Computed values

According to DFT-r2SCAN, amorphous Ge35S39Se26 (remark: a learned potential made the glass) has a static dielectric constant ε_0 of 7.51.

According to DFT-r2SCAN, amorphous Zn–Si–Ga–O (23.2 at.% Zn, 12.6 at.% Si, 6.3 at.% Ga and 57.9 at.% O) (remark: a learned potential made the glass) has a static dielectric constant ε_0 of 9.03.

At the DFT-r2SCAN level, amorphous Si–Al–Mg–O (18.4 at.% Si, 12.8 at.% Al, 6.4 at.% Mg and 62.4 at.% O) (remark: a learned potential made the glass) shows a static dielectric constant ε_0 of 5.85.

At the DFT-r2SCAN level, amorphous Zn–Ga–Hf–O (26.3 at.% Zn, 10.1 at.% Ga, 7.4 at.% Hf and 56.2 at.% O) (remark: a learned potential made the glass) shows a static dielectric constant ε_0 of 13.7.

At the DFT-r2SCAN level, amorphous GeSbTeSe (atomic ratio Ge:Sb:Te:Se = 20:28:5:47) (remark: a learned potential made the glass) shows a static dielectric constant ε_0 of 24.4.

At the DFT-r2SCAN level, amorphous GeSiSbS (atomic ratio Ge:Si:Sb:S = 50:11:9:30) (remark: a learned potential made the glass) shows a static dielectric constant ε_0 of 17.3.

According to DFT-r2SCAN, amorphous GeSe (atomic ratio Ge:Se = 43:57) (remark: a learned potential made the glass) has a static dielectric constant ε_0 of 16.1.

At the DFT-r2SCAN level, amorphous Ge16Se84 (remark: a learned potential made the glass) shows a static dielectric constant ε_0 of 8.01.